Crystal; Case; Theory; Remark; Result; experimental value
Sn replacing Ge or Si at the interface between Si₀.₅Ge₀.₅ and the Si(111) substrate; at a coverage of 0.65 × 10¹⁴ atoms cm⁻²; r²SCAN; the alloy is an ordered stand-in; "impurity energy at the interface relative to the Si interior -0.03 eV; interfacial segregation energy relative to bulk Si₀.₅Ge₀.₅ -0.08 eV; band offset shift (Si₀.₅Ge₀.₅ − Si) 0.00 eV"; -
orthorhombic Ti₃B₄(001)/rock-salt KI(100) interface; -; r²SCAN+rVV10 with HSE06 band edges; this method failed a lab check: a barrier's change between two metals on one substrate; "electron Schottky barrier 0.31 eV; hole Schottky barrier 4.40 eV"; -
FePb on amorphous Al2O3; -; r²SCAN; a learned potential made the glass; "vacuum work function of the electrode cleaved from the insulator 3.921 eV; unrelaxed work of separation 0.237 J m-2"; -
TiN/H-terminated diamond(110) stack; -; r²SCAN; -; interface energy per unit area 0.64 J m-2; -
β-TeO₃(01-12)/cubic GaP(110) interface; -; r²SCAN+rVV10; -; "ideal work of separation 2.73 J m-2; minimum atom–atom distance between film and substrate 1.56 Å; interface dipole potential step ΔV 2.95 eV"; -
hexagonal YB₂(11-20)/rhombohedral RbLaO₂(10-14) interface; -; r²SCAN+rVV10; -; "minimum atom–atom distance between film and substrate 2.23 Å; interface dipole potential step ΔV 2.24 eV"; -
zinc blende-structured BN(110)–Pt(111) interface; -; r²SCAN+rVV10; this method failed its lab check; "ideal work of separation 1.72 J m-2; min(W_sep, 2γ_metal) 1.72 J m-2; Young's contact angle 100 degrees"; -
AlAsSb (Sb fraction 0.3125)/InAlP (In fraction 0.8125) interface grown on InP(001); -; HSE06+SOC; -; "band offset CBM(In₀.₈₁₂₅Al₀.₁₈₇₅P) − CBM(AlAs₀.₆₈₇₅Sb₀.₃₁₂₅) -0.258 eV; band offset VBM(AlAs₀.₆₈₇₅Sb₀.₃₁₂₅) − VBM(In₀.₈₁₂₅Al₀.₁₈₇₅P) 0.411 eV; calculated band gap of AlAs₀.₆₈₇₅Sb₀.₃₁₂₅ 1.523 eV; calculated band gap of In₀.₈₁₂₅Al₀.₁₈₇₅P 1.676 eV"; -
MgAg/F-terminated diamond(001) stack; -; r²SCAN; -; interface energy per unit area -3.30 J m-2; -
TiS/diamond(111) stack; -; r²SCAN with HSE06 band edges; this method failed its lab check; "electron Schottky barrier 3.92 eV; hole Schottky barrier 1.38 eV"; -
Cmcm ZrSi2(001) on R3m ZrCl2(0001); -; r²SCAN+rVV10; this method failed a lab check: work of separation; ideal work of separation 0.30 J m-2; -
I41/amd Sn(100) on P-43m Cu3VSe4(110); -; r²SCAN+rVV10; -; "minimum atom–atom distance between film and substrate 2.64 Å; interface dipole potential step ΔV -0.28 eV"; -
tetragonal SrS₂(001)/cubic BeSe(110) interface; -; r²SCAN+rVV10; -; "ideal work of separation 0.77 J m-2; minimum atom–atom distance between film and substrate 2.09 Å; interface dipole potential step ΔV 0.13 eV"; -
P4/mmm TiAl(101) on Fd-3m La2Hf2O7(110); -; r²SCAN+rVV10; -; "minimum atom–atom distance between film and substrate 1.89 Å; interface dipole potential step ΔV 1.71 eV"; -
hexagonal Be(0001)/cubic GaN(110) interface; -; r²SCAN+rVV10; this method failed a lab check: work of separation; ideal work of separation 1.84 J m-2; -
Fd-3m Si(100) on Fd-3m Ge(100), fit 2; -; HSE06; this method missed its lab check; band offset CBM(Si) − CBM(Ge) -0.38 eV; the interface of Si with Ge: conduction band offset = 0.26 eV (in size, capacitance-voltage)
bcc Nb(100)/cubic Lu₂Ti₂O₇(100) interface; -; r²SCAN+rVV10; -; "minimum atom–atom distance between film and substrate 2.01 Å; interface dipole potential step ΔV 0.68 eV"; -
P63/mmc InGaO3(0001) on F-43m BAs(111)B; -; r²SCAN+rVV10; -; "ideal work of separation 2.54 J m-2; minimum atom–atom distance between film and substrate 1.34 Å; interface dipole potential step ΔV -1.30 eV"; -
RhSi(001)–Tl(0001) interface; -; r²SCAN+rVV10; -; "ideal work of separation 1.39 J m-2; min(W_sep, 2γ_metal) 0.94 J m-2; Young's contact angle 0 degrees; interface distance d_int 2.31 Å"; -
cubic CdS(110)/ferroelectric orthorhombic ZrO₂(110) heterostructure; -; r²SCAN+rVV10 with HSE06 band edges; -; "band offset VBM(CdS) − VBM(ZrO₂) 1.27 eV; band offset CBM(CdS) − CBM(ZrO₂) -2.12 eV"; -
cubic MgAg(100)/orthorhombic FeAl₆(001) interface; -; r²SCAN+rVV10; -; "ideal work of separation 2.31 J m-2; minimum atom–atom distance between film and substrate 2.49 Å; Φ(MgAg) − Φ(FeAl₆) -0.13 eV"; -
orthorhombic FeB(110)/cubic PbS(100) interface; -; r²SCAN+rVV10; this method failed a lab check: work of separation; ideal work of separation 1.22 J m-2; -
Zr₃Ta gate electrode on a-SiO₂; -; r²SCAN with HSE06 band edges; "a learned potential made the glass; doubtful"; hole Schottky barrier 5.639 eV; -
PtSi/Si(111) stack, with B segregated at the interface; -; r²SCAN with HSE06 band edges; this method failed its lab check; "electron Schottky barrier 0.91 eV; hole Schottky barrier 0.21 eV"; -